Calculated properties

* the gas-phase dissociative ionization e⁻ + RhCp(NH3) → Rh(NH3) + Cp⁺ + 2 e⁻: ωB97M-V//ωB97X-D3(BJ) (remark: not checked against measurements) thermochemical reaction threshold ΔE(0 K) 11.56 eV
* rock-salt GaN with 12.5% of the cations replaced by Zn and 4.17% of the N atoms removed for charge neutrality, stress-free, one quasi-random Ga42Zn6N46 cell: PBEsol (remark: not checked against measurements) lattice constant a 4.257 Å
* low-density a-InGaZnO4 model with ρ = 5.53 g·cm⁻³, O atom (bonded to 1 In, 1 Ga and 2 Zn; 3.17 Å from the defect) at an O vacancy (charge 0; the missing O was bonded to 2 In, 1 Ga and 1 Zn; nearest metals Zn at 1.5 Å, Ga at 1.6 Å, In at 2.3 Å, In at 2.6 Å and Zn at 3.8 Å): HSE06 on r²SCAN geometries (remark: such values missed their lab check; a learned potential made the glass) ¹⁷O QCC (C_Q) -4.23 MHz
* atomic sulfur on Ru(0001), 1.7 S atoms/nm², most stable site: rev-vdW-DF2 maximum atomic displacement d_max in the host 0.08 Å, deformation energy E_def of the host lattice 0.13 eV
* amorphous In-Zn oxide (In:Zn = 5:1), O atom (bonded to 3 In and 1 Zn; 2.63 Å from the defect) at an O vacancy holding two H (charge 0; as two H on metals; the missing O was bonded to 3 In; nearest metals In at 2.0 Å, In at 2.1 Å, In at 2.3 Å, In at 2.8 Å and In at 3.3 Å): r²SCAN (remark: such values missed their lab check; a learned potential made the glass) ¹⁷O QCC (C_Q) 4.80 MHz, EFG asymmetry parameter η 0.06
* gaseous CBr2I, name: dibromoiodomethyl radical: binary-encounter-Bethe (BEB) theory on Hartree-Fock orbitals with an ωB97M-V threshold (remark: not checked against measurements) peak electron-impact TICS 14.4 Å², electron energy at which the ionization cross section peaks 62 eV
* Ge (germanium), monovacancy, at the measured lattice, charge -3, spin 1/2, about C1 symmetry, nucleus: Ge with 4 Ge at 2.45 to 2.49 Å, 4.31 Å from the atom with the most spin: DD-PBE0 on HSE06 geometries (remark: probably depends on the cell's size; sensitive to the k-mesh) net unpaired spin inside the atomic Voronoi polyhedron 0.033 electrons
* antipolar o-ZrO2 (Pbca) doped with 3.12 cat.% Sc and with F on 1.56% of the anion sites, stress-free, one quasi-random Zr31ScO63F cell: PBEsol (remark: not checked against measurements) shortest edge length of the pseudo-cubic unit cell 5.021 Å, intermediate pseudocubic lattice constant 5.074 Å, maximum pseudocubic lattice parameter 5.246 Å